DFT results

crystal & space group & theory & result \\
\hline
KBeAsO4 & I-4 & r2SCAN shifted to the HSE06 gap & static index of refraction (electronic only) 1.60; electronic contribution to the dielectric constant 2.55; real refractive index (589 nm) 1.61; Δn(λ → ∞) 0.007; Δn at 589 nm 0.007; Abbe no. 65 \\
Mo$_2$Na$_2$O$_7$ & P-1, no. 2 & r2SCAN shifted to the HSE06 gap & static index of refraction (electronic only) 1.80; electronic contribution to the dielectric constant 3.24; real refractive index (589 nm) 1.84; Δn(λ → ∞) 0.100; Δn at 589 nm 0.107; Abbe no. 28 \\
AgS$_4$ScZr & Imma, no. 74 & r2SCAN shifted to the HSE06 gap & static index of refraction (electronic only) 2.79; electronic contribution to the dielectric constant 7.76; real refractive index (589 nm) 3.13; Δn(λ → ∞) 0.028; Δn at 589 nm 0.061; direct absorption edge (α = 1 μm⁻¹) 1.54 eV \\
CdP$_2$Sr$_2$ & Cmc2$_1$, no. 36 & r2SCAN+rVV10 shifted to the HSE06 gap & static index of refraction (electronic only) 2.84; electronic contribution to the dielectric constant 8.05; real refractive index (589 nm) 3.34; Δn(λ → ∞) 0.032; Δn at 589 nm 0.114; direct absorption edge (α = 1 μm⁻¹) 1.87 eV \\